At the r2SCAN+rVV10 level, the ZrN/o-Hf0.5Zr0.5O2/ZrN stack in short circuit ((001)-oriented Pca2_1 film, N-terminated (111) electrodes) (8 cation planes thick, ordered alloy, rock-salt ZrN strained to fit the film, abrupt single-domain model, polarization counted from cubic fluorite, at the interface that the polarization points toward) (remark: not checked against measurements; the electrode is strained by up to 6.7%; an electrode reconstructed; the film reconstructed here) shows an areal density of contacts from the film's Zr to the electrode's Zr of 15.1 per nm², a shortest length of contacts from the film's Zr to the electrode's Zr of 3.05 Å and a mean length of contacts from the film's Zr to the electrode's Zr of 3.67 Å.